Simulation summary

r2SCAN run on monoclinic IrAsP (P2_1) finished: bulk modulus K = 187 GPa
r2SCAN run on monoclinic La4FeZn intermetallic (C2/c) finished: bulk modulus K = 30 GPa
r2SCAN run on trigonal NiPdBi2 intermetallic (P-3m1) finished: number of electrons in occupied 3d states per Ni atom = 8.9, centroid of the occupied Ni 3d PDOS (EF = 0) = -1.69 eV, number of electrons in occupied 4d states per Pd atom = 9.3, centroid of the occupied Pd 4d PDOS (EF = 0) = -3.19 eV, number of electrons in occupied 6s states per Bi atom = 1.8, centroid of the occupied Bi 6s PDOS (EF = 0) = -11.16 eV
r2SCAN shifted to the HSE06 gap run on RbGa3(SeO3)2F6 (P63mc) finished: direct-transition absorption onset at α = 1 × 10⁴ cm⁻¹ = 7.03 eV, calculated blueshift of the absorption onset from the bandgap = 0.07 eV, direct-transition absorption onset at α = 10 × 10⁴ cm⁻¹ = 7.10 eV, absorption coefficient at 589 nm from direct transitions = 0.00 per μm, η_max of an ideal 0.5 μm thick solar cell (direct transitions only) = 0.0 %